Computed values

1. TiMo in Pm-3m, #221: PET-OMat-S (machine-learned potential) cell volume per atom 16 Å^3/atom